Calculated properties

Formula & Symmetry & Case & Method & Remark & Strain normal to the (001) plane [%] \\
\hline
CaMnPb$_2$ & I-4m2 & biaxially strained by +1% in the (001) plane & GGA-PBE & - & -1.427 \\
Ruddlesden-Popper Sr2ZrO4 & I4/mmm & +0.8% biaxial strain in the (001) plane & r²SCAN & - & -0.485 \\
AgInCuSn & Pm & biaxially strained by +1.2% in the (001) plane & GGA-PBEsol & doubtful & -1.767 \\
CuAlSiSe$_4$ & I-4 & biaxially strained by -3% in the (001) plane & GGA-PBE & - & 2.691 \\